{"formula": "F12 Pd1 Pt1 Rb4", "sg": "R-3m", "case": "biaxially strained by -0.8% in the (0001) plane", "xc": "rev-vdW-DF2", "strain energy [meV/atom]": 0.336, "average in-plane stress (σxx + σyy)/2 (tensile > 0) [GPa]": -0.339}
{"formula": "Al1 Cu2 In1 O4", "sg": "P-3m1", "xc": "r²SCAN+D3(BJ)", "volume per atom [Å³ per atom]": 11.6}
{"formula": "Pb2CGe", "sg": "R3m", "xc": "PBEsol", "total DOS at the Fermi energy [states/eV per atom]": 0.251}
{"formula": "Na2 O4 Se1", "sg": "Fddd", "case": "uniaxial strain ε = +2.4% along [001]", "xc": "PBE", "strain energy [meV/atom]": 1.769, "uniaxial stress σ (positive in tension) [GPa]": 1.687}
{"formula": "Heusler Ni₂ZnGe", "xc": "PET-OMat-S (machine-learned potential)", "volume per atom [Å³ per atom]": 12.3}
{"formula": "MgZn2O3", "sg": "P3m1", "xc": "PBEsol", "calculated density [g cm⁻³]": 4.741, "mean distance to the closest neighbouring atom [Å]": 1.971, "cell parameter a [Å]": 3.231, "unit-cell edge length c [Å]": 7.868, "average nearest-neighbor distance at the 4-coordinate O site [Å]": 1.975}
{"formula": "Ag1 Ga1 Te2", "sg": "C2/m", "case": "at the lattice parameters of AuGaTe₂", "xc": "r2SCAN", "mean distance to the closest neighbouring atom [Å]": 2.877, "average nearest-neighbor distance at the 6-coordinate Ag site [Å]": 2.929}
{"formula": "As1 Ca3 O8 P1", "sg": "R3m", "xc": "HSE06@PBE", "calculated E_gap [eV]": 6.43}
{"formula": "O4 Ta1 W1", "sg": "Cmmm", "case": "pressurized to 5 GPa", "xc": "LDA", "DOS near EF (about ±0.2 eV) [states/eV per atom]": 0.449}
{"formula": "Ga1 In1 Se4 Tl2", "sg": "I-42m", "case": "uniaxial strain ε = +4.5% along [001]", "xc": "GW (G₀W₀@PBE)", "calculated E_gap [eV]": 1.54}
{"formula": "α-CsSnI₃", "measured": "a = 6.219 Å (α, cubic perovskite, high-temperature phase, stable above 426 K)", "xc": "r2SCAN", "cell parameter a [Å]": 6.243, "calculated density [g cm⁻³]": 4.316, "mean distance to the closest neighbouring atom [Å]": 3.380, "shortest I–X distance (X in the first shell) [Å]": 3.121, "longest center-to-vertex distance in the I coordination polyhedron [Å]": 3.121}
{"formula": "L12 Pt₃Al", "measured": "a = 3.876 Å (Cu3Au type); Pt3Al (phase not stated): density = 17.453 g/cm³ (X-ray)", "xc": "PBEsol", "cell parameter a [Å]": 3.870, "calculated density [g cm⁻³]": 17.55, "mean distance to the closest neighbouring atom [Å]": 2.736, "shortest Al–X distance (X in the first shell) [Å]": 2.736, "longest center-to-vertex distance in the Al coordination polyhedron [Å]": 2.736}
{"formula": "S2 Sn1", "sg": "I-42d", "measured": "S2 Sn1 (CdI2 type, P-3m1): smallest direct gap = 2.88 eV (single crystal, forbidden direct transitions, optical absorption)", "xc": "AM05", "calculated smallest direct gap [eV]": 1.803}
{"formula": "Li7TaO6", "sg": "R3", "xc": "HSE06@PBE", "calculated E_gap [eV]": 6.38}
{"formula": "defect chalcopyrite ZnGa2S4", "sg": "I-4", "xc": "PBE", "volume per atom [Å³ per atom]": 21.9}
{"formula": "B1 In1 N2", "sg": "P-6m2", "xc": "PET-OMAD-S (machine-learned potential)", "E_form [eV/atom]": 0.92}